Calculated properties

Ni2Si (Pnma), Cl trapped at a vacancy of Ni, the lowest of the inequivalent Ni sites by r²SCAN (remark: not checked against measurements; the small cell strains the interstitial, raising its energy; includes the vacancy's move to another kind of site) => base-10 logarithm of the number of vacancies per host atom needed to bind half of the chlorine atoms at 100 °C -31.9, base-10 logarithm of the number of vacancies per host atom needed to bind half of the chlorine atoms at 400 °C -18.0, base-10 logarithm of the number of vacancies per host atom needed to bind half of the chlorine atoms at 800 °C -11.6
niobium diboride (P6/mmm, #191), one Cl atom captured by the Nb monovacancy by r²SCAN (remark: not checked against measurements; the real crystal is probably full of vacancies, unlike this ideal one; the small cell strains the interstitial, raising its energy) => base-10 logarithm of the number of vacancies per host atom needed to bind half of the chlorine atoms at 100 °C -69.5, base-10 logarithm of the number of vacancies per host atom needed to bind half of the chlorine atoms at 400 °C -39.1, base-10 logarithm of the number of vacancies per host atom needed to bind half of the chlorine atoms at 800 °C -25.0